DFT results

At the r²SCAN level, cleavage through a sheet of Sc on Cu sites in the (111) plane of Cu [Fm-3m] (4.52 Sc per nm² or 1 per 4 primitive cells of the plane, neutral cell, cut between atomic planes 2.06 Å apart) (remark: this method missed its lab check) shows a change in relaxed cleavage energy per scandium atom (energy of segregation from the crystal to the cleaved surface, negative means embrittlement) of -0.91 eV and a relaxed (W_sep − W_sep,pure)/W_sep,pure of -21.0 %.
At the r2SCAN+rVV10 on r2SCAN geometries level, cleavage through a sheet of Sc on Al sites in the (10-10) plane of AlN [P63mc] (wurtzite structure, 1.62 Sc per nm² or 1 per 4 primitive cells of the plane, neutral cell, cut between atomic planes 1.79 Å apart, with Al and N outermost on both sides) (remark: not checked against measurements; may depend on the slab's thickness) shows a change in relaxed cleavage energy per scandium atom (energy of segregation from the crystal to the cleaved surface, negative means embrittlement) of -1.07 eV, a relaxed (W_sep − W_sep,pure)/W_sep,pure of -5.3 % and a relaxed W_sep (total for the two surfaces) of 4.96 J/m2.